Q: What does PBEsol on HSE06 geometries give for La on Zr's site in monoclinic ZrO2 [P21/c] (charge +1, spin 1, about C1 symmetry, nucleus: Zr with 7 O at 2.03 to 2.45 Å, 2.06 Å from the atom with the most spin) (remark: a lower, rearranged state exists; the isotropic part is numerically unsure by about 3 MHz; the isotropic part lacks core polarization)?
A: The isotropic component of the ⁹¹Zr hyperfine tensor is 4.54 MHz.